Calculated properties

We ran rev-vdW-DF2 on InMe3 adsorbed on bare TaC(100) (coverage 0.78 per nm², intact) (remark: the same calculation in r2SCAN+rVV10 missed its lab check) and found that its adsorption energy E$_{ads}$ (negative = exothermic) is -1.27 eV. When Va$_{\mathrm{Si}}$–S$_{\mathrm{O}}$ in α-quartz SiO$_{2}$ (#154) (charge -1, spin 1/2, about C1 symmetry, nucleus: S with 1 O at 1.63 Å and 1 Si at 2.26 Å, part of the defect and with the most spin) is calculated with PBEsol on HSE06 geometries (remark: this charge is never the stable one), the ³³S quadrupolar coupling constant C$_{Q}$ is -43.4 MHz and the ∫(ρ↑ − ρ↓) dV over the atom's Voronoi cell is 0.537 electrons. We ran r2SCAN on a Zn atom (bonded to 4 O; 3.82 Å from the defect) at interstitial H (charge +1; as a hydroxyl; nearest metals Zn at 2.4 Å, Zn at 2.6 Å, Zn at 2.8 Å, Ga at 2.9 Å and In at 3.0 Å) in amorphous In-Ga-Zn oxide (In:Ga:Zn = 1:1:2) (remark: not checked against measurements; a learned potential made the glass; includes a lasting rearrangement of the glass; without the cell's charged background, about 0.2 eV higher per unit of positive charge; with the core hole its sign may differ) and found that its Zn 1s binding energy shift in the initial-state approximation, relative to the Zn mean in the pristine film is -0.04 eV and its initial-state zinc 1s core-electron binding energy minus that of the same atom without the defect is 0.07 eV. When magnesium and titanium co-doped AlN, hexagonal BN-like polymorph with planarity enforced, 16.7% and 16.7% of cation sites respectively (in-plane cell vectors of the wurtzite phase's (0001) plane scaled by +1% biaxial strain, one special quasi-random Al$_{32}$Mg$_{8}$Ti$_{8}$N$_{48}$ cell) is calculated with HSE06 on r2SCAN+rVV10 geometries (remark: not checked against measurements), the valence-band edge referenced to that of the wurtzite film, with anion-site alignment is 0.76 eV and the lowest unoccupied eigenvalue with the wurtzite film's set to zero (anion alignment) is -0.53 eV. We ran PBEsol on the band of the O-H stretch of OH bonded to Al and Zn (one mode per cell) at the reacting site after the step O-AlCl2* + H2O → O-AlCl(OH)* + HCl (earlier: AlCl3 monomer binds at O-H and loses Cl as HCl) on a-InGaZnO$_{4}$ (6.9 OH/nm²) (lateral cell size 1.2 nm²) (remark: one small patch, and a learned potential made the glass; the product may have lower forms) and found that its ⟨d⟩ of the stretching bonds is 0.971 Å. We ran DD-RSH-CAM on Cd$_{\mathrm{Ge}}$ in Ge$_{4}$SeS$_{3}$ (#2) (ordered alloy, Wyckoff position 2i, coordinated by 3 S at an average distance of 2.44 Å) (remark: a charge may not be stable; a further charge may be stable) and found that its highest stable charge q is 0.00 e and its q$_{min}$ (lowest stable charge state) is -2 e. When the reaction Ru(acac)2(CO)2* → Ru(acac)(CO)2* + acac* on Ru(10-15) precovered with 5.9 Al per nm² (1.69 nm² cell, acac: acetylacetonate) is calculated with harmonic transition-state theory on r2SCAN+rVV10//rev-vdW-DF2 (remark: the same calculation in rev-vdW-DF2 missed its lab check on clean surfaces' barriers; the barrier may be too high, as the path starts above the reactants' lowest state; an earlier saddle may be higher; may be too fast, as any rise to the separated fragments isn't counted), the log10 of the forward rate constant in s⁻¹ at 200 °C is 6.1, the log10 of the forward rate constant in s⁻¹ at 300 °C is 7.2, the log10 of the forward rate constant in s⁻¹ at 400 °C is 8.0 and the log10 of the probability of reaction per surface impingement from the gas at 300 °C is 0.0. We ran r2SCAN+rVV10 on the reaction La-O + H2 → La-H + H-O of one molecule with one La-O bond in amorphous La2Si2O7 (at the bond with the lowest transition state found) (remark: barely checked against measurements; a learned potential made the glass; probably about 0.2 eV too low, to judge by coupled cluster on molecules; the search is unsure in glasses with a metal; the attacked bond doesn't fully break; includes the molecule's move from another atom, where it may react more easily) and found that its transition-state energy above the molecule's lowest state beside the bond is 0.32 eV. When an In atom (bonded to 5 O; to 6 O without the defect; 2.30 Å from the defect) at interstitial H (charge -1; as a hydroxyl; nearest metals Ga at 2.3 Å, In at 2.3 Å, In at 2.6 Å, In at 2.9 Å and Ga at 2.9 Å) in amorphous oxide with a metal composition of In:Ga:Zn = 3:2:1 is calculated with r2SCAN (remark: not checked against measurements; a learned potential made the glass; it may ionize in a larger cell; metals trap two of the electrons, and in HSE06 such forms are almost never as stable as charge +1; without the cell's charged background, about 0.2 eV higher per unit of positive charge; with the core hole its sign may differ), the In 1s binding energy shift in the initial-state approximation, relative to the In mean in the pristine film is -0.12 eV and the initial-state indium 1s core-electron binding energy minus that of the same atom without the defect is -0.12 eV. When the reaction P=O + H2 → P(H)-OH of one molecule with one P=O bond in Si$_{28}$B$_{6}$P$_{4}$O$_{75}$ model of BPSG with three B and two P for every 14 Si (at the bond with the lowest-energy activated complex found) is calculated with r2SCAN+rVV10 (remark: barely checked against measurements; the glass is a bond-switching model; probably about 0.2 eV too low, to judge by coupled cluster on molecules), the transition-state energy above the molecule's lowest state beside the bond is 1.23 eV. We ran rev-vdW-DF2 on CH$_{3}$CH$_{2}$CH(ads) on the mixed Mo–Si termination of tetragonal MoSi$_{2}$(110) and found that its sum of net atomic Bader charges over the adsorbate is -1.31 e, its ΔΦ (after minus before adsorption) at one adsorbate per 1.25 nm² is -0.41 eV and its ω$_{max}$ of the adsorbate (harmonic) is 3020 cm-1. When an O atom (bonded to 1 Ga and 3 Zn; 3.52 Å from the defect) at an O vacancy (charge 0; the missing O was bonded to 4 Zn; nearest metals Zn at 1.5 Å, Zn at 1.8 Å, Zn at 1.9 Å, Zn at 2.5 Å and Zn at 3.3 Å) in amorphous Ga-Zn-O with Ga:Zn = 1:5 is calculated with LAK on r2SCAN geometries (remark: such values missed their lab check; a learned potential made the glass), the ¹⁷O quadrupolar coupling constant C_Q is 2.93 MHz. We ran RPBE on rescaled r2SCAN geometries on a freestanding 1.3 nm (0001) film of tantalum nitride TaN (#187) (ordered array of 6.7 chlorine adatoms per nm² on the upper face of 9 atomic layers ending in tantalum on both sides) (remark: a slightly lower magnetic state may exist) and found that its electronic density of states D(E$_{F}$) per atom of the conducting material is 0.233 states/(eV atom). When the gas-phase oxidative addition Mo(EtCp)2 + NH3 → MoH(EtCp)2(NH2) is calculated with transition-state theory with Eckart tunneling on PW6B95-D3(BJ)//ωB97X-D3(BJ) (remark: the same calculation in ωB97M-V missed its lab check on rates; needs a change of spin, so may be far slower; another path, which needs no crossing of spins, may set the rate; may be far slower at low pressure), the log10(k$_{∞}$/cm³ molecule⁻¹ s⁻¹) at 100 °C on the singlet surface is -23.5, the log10(k$_{∞}$/cm³ molecule⁻¹ s⁻¹) at 200 °C on the singlet surface is -21.7, the log10(k$_{∞}$/cm³ molecule⁻¹ s⁻¹) at 300 °C on the singlet surface is -20.5 and the log10(k$_{∞}$/cm³ molecule⁻¹ s⁻¹) at 400 °C on the singlet surface is -19.6. When the reaction Ga-O + NH3 → Ga-NH2 + H-O of one molecule with one Ga-O bond in amorphous Ga$_{2}$O$_{3}$ network (at the bond with the lowest-energy activated complex found) is calculated with r2SCAN on r2SCAN+rVV10 geometries (remark: barely checked against measurements; a learned potential made the glass; probably about 0.2 eV too low, to judge by coupled cluster on molecules; the search is unsure in glasses with a metal; the attacked bond doesn't fully break), the transition-state energy above the molecule's lowest state beside the bond is 0.86 eV. We ran a mean-field microkinetic model on RPBE//rev-vdW-DF2 (worse than guessing on published processes) on thermal ALD of ZrAl3 on Al-terminated D023-ZrAl3(110) from Zr(N(CH3)2)4, then Al(CH3)2Cl, then H2 (doses: 10 Pa for 2 s then 100 Pa for 10 s then 100 Pa for 10 s, with 5 s purges) (remark: this model missed its lab check; growth from the precursor alone may be false; the model has no sink for the precursor's carbon, so any that stays limits growth; saturation is unsure, as dense layers rebuild the surface; the cycles deposit an excess of the co-reactant's metal, with solid C favoured; the co-reactant alone keeps depositing its own metal) and found that its net number of Al atoms deposited per unit area per cycle at 400 °C is 130 atoms/nm² and its net number of Zr atoms deposited per unit area per cycle at 400 °C is 0.00 atoms/nm². We ran transition-state theory on r2SCAN+rVV10 on the ligand transfer F* + SiF2Cl2 → Cl* + SiF3Cl, which hands Cl to a top Hf atom (originally bonded to 5 F and 3 O) on fluorinated ($\bar{1}$11) facet of m-HfO$_{2}$ carrying 18.3 F per square nanometre (lateral cell area of 1.31 nm²) (remark: this method missed its lab check on barriers; the barrier may be largely the molecule's release from another site; the products lie above the transition state; the starting site has a lower form; the surface is metastable, as it has a lower form) and found that its log10 of the pseudo-first-order rate constant in s⁻¹ per free site, from the gas at 1 Torr and 150 °C is -7.2, its log10 of the pseudo-first-order rate constant in s⁻¹ per free site, from the gas at 1 Torr and 250 °C is -5.8, its log10 of the pseudo-first-order rate constant in s⁻¹ per free site, from the gas at 1 Torr and 350 °C is -4.9, its log10 of the first-order rate constant in s⁻¹ for reaction of the adsorbed reactant at 150 °C is -1.2, its log10 of the first-order rate constant in s⁻¹ for reaction of the adsorbed reactant at 250 °C is 1.2 and its log10 of the first-order rate constant in s⁻¹ for reaction of the adsorbed reactant at 350 °C is 2.9. We ran r2SCAN on S on N's site with added H near the interface of SiO2 on the polar faces of GaN (SiO$_{2}$/GaN interface 1, gallium-polar (0001) orientation of the GaN, 3.9 Å into the GaN) (remark: one site in one model; one charge is only metastable; the same calculation in HSE06 missed its lab check) and found that its (+2/+1) charge transition level above the VBM of GaN is 2.65 eV. We ran PBE0-D3(BJ)/SMD//B3LYP-D4 on the aqueous cleavage of the Si-Br bond of Si(SiH3)3-Br (a cluster model of silicon after a halogen's etch) by OH⁻ (1 further explicit water, etchant at 1 mol/L, direct path with no adduct) (remark: this method missed its lab check; with so few waters the separated reactants lie too high, so the etchant seems too reactive) and found that its Gibbs energy change ΔG for forming the prereaction complex from the separated reactants at 25 °C is 33.8 kJ mol⁻¹ and its Gibbs free energy of the product complex relative to the separated reactants at 25 °C is -111.2 kJ mol⁻¹. When a Ga atom (bonded to 5 O; 3.41 Å from the defect) at an O vacancy (charge 0; the missing O was bonded to 3 Ga; nearest metals Ga at 1.5 Å, Ga at 1.6 Å, Ga at 2.3 Å, Ga at 3.4 Å and Ga at 3.4 Å) in amorphous Ga-Zn-O with Ga:Zn = 5:1 is calculated with HSE06 on r2SCAN geometries (remark: such values missed their lab check; a learned potential made the glass), the C_Q(⁷¹Ga) is 4.6 MHz. When missing O atom near the interface of amorphous ZrO$_{2}$ with amorphous SiO$_{2}$ (within non-crystalline ZrO$_{2}$, 1.2 Å from interface no. 1) is calculated with HSE06 (remark: one site in one model; a metastable level; the glass itself may hold the carrier; the defect moves or rebonds away from this site; a lower structure may be missing; this method missed its lab check), the thermodynamic charge-state transition energy (+2/+1) measured from the valence band top of amorphous ZrO$_{2}$ is 5.06 eV. We ran rev-vdW-DF2//r2SCAN+rVV10 on the etch step CH2F2(g) → CH2F (on 1 As) + F (on 1 Ga) (CH2F2 breaking its C-F bond) on (110) face of GaAs with no preadsorbed species (periodic slab with a lateral area of 1.35 nm²) (remark: not checked against measurements) and found that its adsorption energy ΔE$_{ads}$ of the unreacted species (more negative = more strongly bound) is -0.27 eV and its energy of reaction (infinitely separated reactants to product) is -0.85 eV. We ran LAK on r2SCAN geometries on an O atom (bonded to 1 In and 2 Ga; 3.72 Å from the defect) at interstitial H (charge -1; as a hydroxyl; nearest metals Ga at 2.3 Å, In at 2.7 Å, In at 2.8 Å, In at 3.1 Å and Ga at 3.2 Å) in amorphous oxide with a metal composition of In:Ga:Zn = 2:3:1 (remark: such values missed their lab check; a learned potential made the glass; it may ionize in a larger cell; metals trap two of the electrons, and in HSE06 such forms are almost never as stable as charge +1) and found that its ¹⁷O quadrupolar coupling constant C_Q is 3.73 MHz. When an O atom (neighbours Ga at 1.80 Å (which has 4 O), Ga at 1.82 Å (4 O), In at 2.20 Å (6 O); 2.54 Å from the defect) at an O vacancy (charge +2; the missing O was bonded to 1 In and 2 Ga; nearest metals Ga at 2.6 Å, In at 2.7 Å, In at 2.9 Å, Ga at 2.9 Å and Ga at 3.5 Å) in amorphous In-Ga-O with In:Ga = 2:1 is calculated with LAK on r2SCAN geometries (remark: such values missed their lab check; a learned potential made the glass; includes a lasting rearrangement of the glass), the ¹⁷O quadrupolar coupling constant C_Q is 4.90 MHz and the asymmetry parameter of the nuclear quadrupole interaction is 0.28. When cyclo[CCCHCHCHCH]* + * → cyclo[CCCCHCHCH]* + H* over Rh(100) is calculated with r2SCAN+rVV10//rev-vdW-DF2 (remark: not checked against measurements), the reaction energy with each species adsorbed separately is 1.17 eV. When P42/nmc tetragonal ZrO$_{2}$, Gd on 12.5% of cation sites, compensating O vacancies on 3.12% of O sites (ε$_{xx}$ = ε$_{yy}$ = +2% referred to the polar phase's (111) plane, this phase's own lowest-energy orientation, one SQS realization, Zr$_{28}$Gd$_{4}$O$_{62}$) is calculated with HSE06 on r2SCAN+rVV10 geometries (remark: not checked against measurements; the polar phase is strongly distorted; a more distorted form of the stress-free polar phase is lower; the tetragonal cell is distorted, and is tetragonal only on average; 4f levels left out), the HOMO energy relative to the polar Pca2_1 film, anion-aligned is -0.08 eV and the conduction-band offset relative to the polar Pca21 film (anion-aligned) is 0.34 eV. We ran r2SCAN on polar orthorhombic (Pca21) Hf0.5Zr0.5O2 with uncompensated vacancies on 1.56% of the O sites (clamped to the polar phase's (111) plane at 0% biaxial strain, in its own lowest orientation, one quasi-random Hf16Zr16O63 cell) (remark: not checked against measurements) and found that its ΔE relative to the polar Pca2_1 film is 0.0 meV per formula unit. When Hf on La's site next to interstitial H in hexagonal La2O3 (P-3m1) (charge 0, at a 4-fold site of O, Cs symmetry, atom: the defect's H, with 6 La and 6 O as neighbours) is calculated with r2SCAN, the Einstein wavenumber ν̃_E in the stiffest direction with the remaining atoms held fixed is 1069 cm-1, the single-atom vibrational frequency along the axis of intermediate stiffness with all other atoms frozen is 899 cm-1 and the Einstein wavenumber along the softest principal axis (all other atoms fixed) is 785 cm-1. When a cluster of 4 Pd atoms on a single layer of 1T-PtSe$_{2}$ (most stable configuration found, no reaction with the surface) is calculated with HSE06+D3(BJ)//r2SCAN+rVV10 (remark: the same calculation in r2SCAN+rVV10 missed its lab check; rests on an intact structure that is metastable against reacting with the surface), the energy to split into supported clusters of 2 and 2 atoms is 0.68 eV. We ran PBEsol on a single Pd adatom at an A step (with a square microfacet) of Au(111) and found that its E(step foot) − E(terrace) is -0.928 eV. We ran PBEsol on the band of the Si-H stretch of SiH bonded to three Si (2 modes per cell) beside the reacting site before the step SiH3CH3(g) → SiH3* + CH3* (at two bonded surface atoms (bare Si and bare Si)) on otherwise H-covered Si(110) (1.3 nm² cell) (remark: not checked against measurements) and found that its IR intensity per cell from the dynamic dipole normal to the surface is 12 km/mol. We ran r2SCAN + T-matrix and Boltzmann transport on Ba$_{\mathrm{C}}$ in C (#227) (+2 charge state with 2 unpaired e⁻, excluding scattering by free carriers) (remark: this method missed its lab check on dopants that give free carriers; leaves out scattering by the defect's spin or reorientation) and found that its lattice thermal conductivity (LTC) with 1 × 10^17 defects/cm^3 at T = 300 K is 2320 W/(m·K), its 300 K lattice thermal conductivity at a defect density of 1E18 cm-3 is 2150 W/(m·K), its lattice thermal conductivity at 300 K for a defect concentration of 1 × 10¹⁹ cm⁻³ is 1360 W/(m·K) and its lattice thermal conductivity (LTC) with 1 × 10^20 defects/cm^3 at T = 300 K is 389 W/(m·K).